First-principles data

With HSE06, we obtain for KInTe [Cmcm, #63] a calculated smallest direct gap of 0.382 eV.